Calculated properties

Within r²SCAN, crystalline TaC on amorphous HfO2 (remark: a learned potential made the glass) is found to have a workfunction of the detached gate metal of 3.521 eV and a work of separation W_sep without relaxation of 1.930 J m⁻².

Within r²SCAN, the a-Al2O3–InMo interface (remark: a learned potential made the glass) is found to have a workfunction of the detached gate metal of 4.128 eV and a work of separation W_sep without relaxation of 0.505 J m⁻².

the a-HfO2–GaTa interface was studied in r²SCAN (remark: a learned potential made the glass), where its workfunction of the detached gate metal equals 4.371 eV and its work of separation W_sep without relaxation equals 1.285 J m⁻².

Within r²SCAN, the a-Al2O3–crystalline Nb3TiC4 interface, with 4.5 O/nm² at the interface (remark: a learned potential made the glass) is found to have a workfunction of the detached gate metal of 4.966 eV.

Within r²SCAN, the a-HfO2–HfTi interface (remark: a learned potential made the glass) is found to have a workfunction of the detached gate metal of 3.572 eV and a work of separation W_sep without relaxation of 4.142 J m⁻².

Within r²SCAN, the a-ZrO2–crystalline Pt3Ru interface, with 4.5 O/nm² at the interface (remark: a learned potential made the glass) is found to have a workfunction of the detached gate metal of 6.320 eV and a work of separation W_sep without relaxation of 2.134 J m⁻².

the a-HfO2–crystalline Ir3Os interface, with 2 O/nm² at the interface was studied in r²SCAN (remark: a learned potential made the glass), where its workfunction of the detached gate metal equals 6.092 eV and its work of separation W_sep without relaxation equals 2.191 J m⁻².

the a-Al2O3–Al3In interface was studied in r²SCAN (remark: a learned potential made the glass), where its workfunction of the detached gate metal equals 4.096 eV and its work of separation W_sep without relaxation equals 1.452 J m⁻².